formula, symmetry, functional, remark, computed electronic band gap [eV]
Ir5AuS8, #216, HSE, -, 0.00
C12H8Cl2N2, P21/c, HSE, -, 2.98
ordered ScSBr0.5Cl0.5, #25, HSE, -, 3.06
SrHfS3, Pmc21, HSE, -, 1.72
CuTl3Rb3Cl8, #12, r2SCAN+U+rVV10, -, 0.89
C4H2N3S2, P-1, r2SCAN+rVV10, -, 0.61
OsBr4, #61, HSE, -, 0.96
RbTmP4O12, P21/c, HSE, 4f levels left out, 7.58
Ni2Rh, Cmcm, r²SCAN, -, 0.00
Re2YbO8, #164, HSE, -, 1.07
C16H15NO5S, P-1, HSE, -, 3.66
BiCs4SbCl12, #141, HSE, -, 1.33
CoYbCsO3, #63, r2SCAN+U, -, 0.50
VAg2Cl5, #44, HSE, -, 2.36
InGa2CrSe6, C2/c, HSE, -, 1.18
CaThBr6, Pmma, HSE, -, 3.29
RbMnVCl6, C2, HSE, -, 2.63
SnCu2F8, #12, r²SCAN, -, 0.93
Ru2Ga2Cu3CaO12, #201, r²SCAN, -, 0.51
TaI2Br5, #107, HSE, -, 0.00
V3SBr6Cl, #8, HSE, -, 2.10
ordered RbSr0.5Ca0.5As, #115, HSE, -, 1.78
CoNaCs2O4, #11, HSE, -, 2.92
Ga6Hf5, #65, r²SCAN, -, 0.00